DFT results

the aqueous cleavage of the Si-As bond of SiH2(OH)-AsH2 (a cluster model of arsenic-doped silicon) by HF2⁻ (plus 3 explicit H2O, etchant conc. 1 M, proceeding associatively) was studied in LC-ωPBE-D3(BJ)/SMD//B3LYP-D4 (remark: this method missed its lab check), where its ΔG‡ at 25 °C (maximum rise in G from the reactants or any prior minimum) equals 46.9 kJ mol⁻¹ and its log10 of the per-bond transition state theory rate in s⁻¹ at 25 °C in 1 M etchant equals 4.6. Within LC-ωPBE-D3(BJ)/SMD//B3LYP-D4, the aqueous oxidation of the Ge-H bond of GeH2(SiH3)-H (a cluster model of SiGe) by HO2⁻ (3 further explicit waters, etchant at 1 mol/L, one-step oxidation) (remark: this method missed its lab check; B3LYP-D4 and ωB97M-V disagree, so the saddle may be misplaced; ωB97M-V's barriers for Ge and SiGe are far above those from measured etch rates) is found to have a ΔG‡ at 25 °C (maximum rise in G from the reactants or any prior minimum) of 161.0 kJ mol⁻¹ and a log10 of the per-bond transition state theory rate in s⁻¹ at 25 °C in 1 M etchant of -15.4. the aqueous cleavage of the Si-N bond of Si(NHSiH3)2(OH)-NHSiH3 (a cluster model of silicon nitride) by HF with H3PO4 (3 further explicit waters, etchant at 1 mol/L, its parts already together, an alternative to the lowest path found, associative path) was studied in ωB97M-V/C-PCM//B3LYP-D4 (remark: this method missed its lab check; ωB97M-V's Si-N barriers are far below those from measured etch rates), where its ΔG‡ at 25 °C (maximum rise in G from the reactants or any prior minimum) equals 56.3 kJ mol⁻¹. aqueous Si-O scission with F⁻ as the etching species (Si(OH)3-OSi(OH)3 cluster for SiO2) (plus 4 explicit H2O, etchant conc. 1 M, proceeding associatively) was studied in ωB97M-V/SMD//B3LYP-D4 (remark: this method missed its lab check), where its ΔG‡ at 25 °C (maximum rise in G from the reactants or any prior minimum) equals 55.5 kJ mol⁻¹, its log10 of the per-bond transition state theory rate in s⁻¹ at 25 °C in 1 M etchant equals 3.1 and its log10 k_Eyring (second order, per bond, k in L mol⁻¹ s⁻¹, dilute limit, 25 °C) equals 4.8. the rupture of the silicon–chlorine bond in Si(OSiH3)(OH)2-Cl (a molecular model of SiO2 with residual chlorine) by the OH⁻ ion in aqueous medium (direct reaction in 1 M etchant without forming an adduct, 3 extra explicit solvent waters) was studied in ωB97M-V/SMD//B3LYP-D4 (remark: this method missed its lab check), where its ΔG‡ at 25 °C (maximum rise in G from the reactants or any prior minimum) equals 45.3 kJ mol⁻¹ and its log10 of the per-bond transition state theory rate in s⁻¹ at 25 °C in 1 M etchant equals 4.9. the aqueous cleavage of the Ge-Ge bond of Ge(GeH3)(OH)2-GeH3 (a cluster model of germanium) by two HF (associative reaction path, 1 M etchant as a preformed complex, 3 added explicit waters) was studied in r2SCAN-D4/SMD//B3LYP-D4 (remark: this method missed its lab check; a lower path may exist; ωB97M-V's barriers for Ge and SiGe are far above those from measured etch rates), where its ΔG‡ at 25 °C (maximum rise in G from the reactants or any prior minimum) equals 135.2 kJ mol⁻¹ and its base-10 logarithm of the per-bond Eyring rate in s⁻¹ at 25 °C and a pre-associated etchant concentration of 1 mol L⁻¹ equals -10.9. Within ωB97M-V/C-PCM//B3LYP-D4, H2PO4⁻-assisted hydrolysis of the Si–N bond in Si(NHSiH3)2(NH2)-NH2 (a silicon nitride cluster model) in aqueous solution (plus 3 explicit H2O, etchant conc. 1 M, proceeding associatively) (remark: this method missed its lab check; ωB97M-V's Si-N barriers are far below those from measured etch rates) is found to have a ΔG‡ at 25 °C (maximum rise in G from the reactants or any prior minimum) of 52.3 kJ mol⁻¹ and a log10 of the per-bond transition state theory rate in s⁻¹ at 25 °C in 1 M etchant of 3.6. Within PBE0-D3(BJ)/SMD//B3LYP-D4, the aqueous cleavage of the Ga-As bond of Ga(OH)2(H2O)-AsH2 (a cluster model of GaAs) by OH⁻ (1 further explicit water, etchant at 1 mol/L, an alternative to the lowest path found, hydrolysis) (remark: this method missed its lab check; the metal has fewer neighbors than in many solids, so may react far more easily than its film; the metal may hold too few waters; with so few waters the separated reactants lie too high, so the etchant seems too reactive; ωB97M-V's barriers on metals are below measured ones) is found to have a ΔG‡ at 25 °C (maximum rise in G from the reactants or any prior minimum) of 116.8 kJ mol⁻¹. Sc–O bond cleavage in Sc(OH)F(H2O)-OSc(OH)2(H2O) (a cluster model of Sc2O3) by HCl in aqueous solution (pathway via initial coordination of the entering group to the metal, an alternative to the lowest one located, 3 additional explicit waters, preassembled etchant at 1 mol/L) was studied in LC-ωPBE-D3(BJ)/SMD//B3LYP-D4 (remark: this method missed its lab check; the vibrations don't confirm a saddle; the metal has fewer neighbors than in many solids, so may react far more easily than its film; the metal may hold too few waters; ωB97M-V's barriers on metals are below measured ones; forms with a further bridge, which can be much lower, were left out), where its ΔG‡ at 25 °C (maximum rise in G from the reactants or any prior minimum) equals 61.0 kJ mol⁻¹. Within ωB97M-V/SMD//B3LYP-D4, the aqueous-phase H3O⁺-promoted hydrolysis of the P–O linkage in PH(O)(OCH2CH3)-OCH2CH3 (adduct-free direct alternative to the lowest reaction path identified, at 1 M etchant with 3 more explicit waters) (remark: this method missed its lab check; a structure keeps a stray imaginary mode; probably too high, as the hydronium must stay beside the bond) is found to have a ΔG‡ at 25 °C (maximum rise in G from the reactants or any prior minimum) of 125.8 kJ mol⁻¹. the Si-N cleavage reaction in silicon nitride wet etching by aqueous HF2⁻ (model cluster Si(NH2)F2-N(SiH3)2) (associative alternative to the lowest reaction path identified, at 1 M etchant with 3 more explicit waters) was studied in PBE0-D3(BJ)/SMD//B3LYP-D4 (remark: this method missed its lab check; ωB97M-V's Si-N barriers are far below those from measured etch rates), where its ΔG‡ at 25 °C (maximum rise in G from the reactants or any prior minimum) equals 68.3 kJ mol⁻¹. Within LC-ωPBE-D3(BJ)/SMD//B3LYP-D4, the aqueous cleavage of the Si-F bond of Si(OSiH3)3-F (a cluster model of fluorinated SiO2) by acid hydrolysis with H3O⁺ (associative alternative to the lowest reaction path identified, at 1 M etchant with 3 more explicit waters) (remark: this method missed its lab check; probably too high, as the hydronium must stay beside the bond) is found to have a ΔG‡ at 25 °C (maximum rise in G from the reactants or any prior minimum) of 111.7 kJ mol⁻¹.